Calculated properties

Q: What does PBEsol give for the (11-20) surface plane of CrIr2Pd (space group R-3m) (4.0 Å slab)?
A: The mean density of states in a window of roughly ±0.2 eV centred on EF is 1.171 states/eV per atom.

Q: What does r2SCAN give for the (10-10) surface plane of LaRhSn (space group P-62m) (19.3 Å slab)?
A: The mean density of states in a window of roughly ±0.2 eV centred on EF is 0.672 states/eV per atom.

Q: What does r2SCAN give for a (001)-oriented slab of Au4Ag3In2 (with a thickness of about 8 Å, orientation given in the ordered crystal's own axes) (remark: doubtful)?
A: The mean density of states in a window of roughly ±0.2 eV centred on EF is 0.366 states/eV per atom.

Task: estimate the r2SCAN+SOC result for the (101) surface plane of MoSi2-type Au2Al (6.2 Å slab).
Answer: mean density of states in a window of roughly ±0.2 eV centred on EF 0.355 states/eV per atom

Q: What does PBEsol give for the (10-10) surface plane of La3PdSn3Ge2 (space group P-62m) (13.2 Å slab) (remark: doubtful: the cells may differ in a second way, such as a distortion that only some of them made, so their differences needn't come from the stated change)?
A: The mean density of states in a window of roughly ±0.2 eV centred on EF is 0.508 states/eV per atom.

Task: estimate the HSE06 result for the (101) surface plane of Ag7Cu3 (space group P4/mmm) (8.4 Å slab).
Answer: mean density of states in a window of roughly ±0.2 eV centred on EF 0.268 states/eV per atom

Task: estimate the LDA result for MoNi2Zn (space group P4/mmm).
Answer: mean density of states in a window of roughly ±0.2 eV centred on EF 0.716 states/eV per atom and ⟨vF⟩ 3.569 10⁵ m/s

Task: estimate the r2SCAN+SOC result for the (11-20) surface of Ta2NbCN2 (space group P3m1) (4.4 Å film).
Answer: mean density of states in a window of roughly ±0.2 eV centred on EF 0.780 states/eV per atom

Q: What does PBEsol give for the (110) surface plane of La3ScZn4 (space group P4/mmm) (12.3 Å slab)?
A: The mean density of states in a window of roughly ±0.2 eV centred on EF is 1.012 states/eV per atom.

Task: estimate the PBEsol result for the (010) surface of CaPtPdGa5 (space group Imm2) (11.0 Å film).
Answer: mean density of states in a window of roughly ±0.2 eV centred on EF 0.444 states/eV per atom

Task: estimate the vdW-DF3-opt2 result for the (100) surface plane of SrRhNiGa2 (space group I-4m2) (4.1 Å slab).
Answer: mean density of states in a window of roughly ±0.2 eV centred on EF 0.666 states/eV per atom

Q: What does PBEsol give for the (100) surface plane of Ta5Au (space group Cmmm) (5.1 Å slab)?
A: The mean density of states in a window of roughly ±0.2 eV centred on EF is 1.096 states/eV per atom.

Q: What does vdW-DF-cx give for the (10-10) surface of MgSc2B6 (space group P6/mmm) (9.3 Å film)?
A: The mean density of states in a window of roughly ±0.2 eV centred on EF is 0.247 states/eV per atom.

Q: What does LDA give for the (110) surface plane of La2H5 (space group I41/amd) (7.8 Å slab)?
A: The mean density of states in a window of roughly ±0.2 eV centred on EF is 0.285 states/eV per atom.

Task: estimate the PBEsol result for the (110) surface plane of MgPt8 (space group I4/mmm) (5.9 Å slab).
Answer: mean density of states in a window of roughly ±0.2 eV centred on EF 1.347 states/eV per atom

Q: What does HSE12s give for a (001) film of Mg2Pd2Ga3 (about 12 Å thick (on the ordered crystal's own axes), with Zn for the outermost Ga) (remark: doubtful)?
A: The mean density of states in a window of roughly ±0.2 eV centred on EF is 0.278 states/eV per atom.

Q: What does PBEsol give for the (001) surface plane of MgYPd (space group Pnma) (17.1 Å slab)?
A: The mean density of states in a window of roughly ±0.2 eV centred on EF is 0.742 states/eV per atom.

Task: estimate the r2SCAN+D3(BJ) result for an ultrathin sheet of NbFeSe2 (space group P21/c) (1L).
Answer: mean density of states in a window of roughly ±0.2 eV centred on EF 0.252 states/eV per atom, DOS spin polarization near EF 0.34 % and largest atomic spin magnetic moment 2.581 μB

Q: What does PBEsol give for the (101) surface of Nb5VW4 (space group P4/mmm) (9.4 Å film)?
A: The mean density of states in a window of roughly ±0.2 eV centred on EF is 1.031 states/eV per atom.

Task: estimate the r2SCAN result for a (110) film of Pt4Pd5Zn4 (about 14 Å thick (on the ordered crystal's own axes), with Ni for the outermost Pt).
Answer: mean density of states in a window of roughly ±0.2 eV centred on EF 0.505 states/eV per atom and DOS spin polarization near EF -15.00 %

Task: estimate the r2SCAN+rVV10 result for the (001) surface plane of CrPd4 (space group I4/m) (5.8 Å slab) (remark: not the ground state).
Answer: mean density of states in a window of roughly ±0.2 eV centred on EF 1.164 states/eV per atom, DOS spin polarization near EF 64.44 % and largest atomic spin magnetic moment 3.717 μB

Q: What does TM give for the (001) surface plane of TiPdAu2 (space group Pmmn) (9.9 Å slab)?
A: The mean density of states in a window of roughly ±0.2 eV centred on EF is 0.837 states/eV per atom.

Task: estimate the HSE06 result for the (010) surface plane of Mn2Pt6Ni (space group Fmmm) (11.3 Å slab) (remark: not the ground state).
Answer: mean density of states in a window of roughly ±0.2 eV centred on EF 0.341 states/eV per atom, DOS spin polarization near EF -1.39 % and largest atomic spin magnetic moment 4.140 μB

Q: What does HISS give for the (010) surface of In6Ga2Bi (space group C2/m) (9.4 Å film) (remark: doubtful)?
A: The mean density of states in a window of roughly ±0.2 eV centred on EF is 0.375 states/eV per atom.